| crystal | symmetry | system | theory | remark | result | experimental value |
|---|---|---|---|---|---|---|
| ZnPdP2O7 | Imma | - | r2SCAN | - | net spin moment 0.0 μB per atom | - |
| Sb4O(NO3)(PO4)3 | Cm | (021) surface | r²SCAN+rVV10 | perhaps lowered by a distortion | surface energy σ 0.5 J m-2 | - |
| Li₆Pt₂Cu | P6/mmm, no. 191 | - | r2SCAN | - | E_form -0.4 eV per atom | - |
| BiZnVO5 | P21/c | element: O, face: (1 0 -1) | r²SCAN+U | - | E_f(V_O) at the surface 3.58 eV | - |
| YRh₆As₄ | P-6m2, no. 187 | - | r2SCAN | - | volumetric mass density 9.77 g/cm³; energy above the lowest-energy combination of other phases 6 meV per atom; crystal binding energy relative to isolated atoms 5.14 eV per atom; total DOS at the Fermi energy 0.49 per eV per atom | - |
| In2TiO5 | Pnma | - | r²SCAN, at 300 K with vibrations | - | equilibrium volume at 300 K (r2SCAN + phonons) 12.02 Å³/atom | - |
| (010) beta-Mg₂V₂O₇ surface | - | - | r2SCAN | - | surface energy σ 0.7 J m-2 | - |
| V₄CrRu | Cmmm, no. 65 | - | r2SCAN | - | computed energy band gap 0.0 eV | - |
| Pb₅Bi₂Te₈ | P-3m1, no. 164 | - | r²SCAN+rVV10 | - | net spin moment 0.0 μB per atom | - |
| (0001) Li₂Cu₃Ga surface | R-3m, no. 166 | - | r2SCAN | - | work function 3.8 eV | - |
| Pt16O31 | Cm | no spin | r2SCAN | - | volumetric mass density 11.75 g/cm³; crystal binding energy relative to isolated atoms 4.39 eV per atom | - |
| RbP₃O₈ | Pc, no. 7 | - | r2SCAN | - | net spin moment 0.0 μB per atom | - |
| Mn₃V₂O₈ | Cmce, no. 64 | - | r²SCAN+U | - | elastic shear modulus 50 GPa; modulus of elasticity in tension 132 GPa | - |
| chalcopyrite LiInTe₂ | I-42d, no. 122 | - | HSE06 | - | computed direct gap E_g^dir 2.30 eV | band gap = 1.46 eV (chalcopyrite) |
| InAl₂P₃ | Cc, no. 9 | - | derived from a search for surface states (r²SCAN) | may differ on a face or cut of like energy | bulk bandgap retention at the surface with a semilocal functional 83 % | - |
| HfTiAl | P63/mmc | - | r2SCAN | - | K_0 119 GPa | - |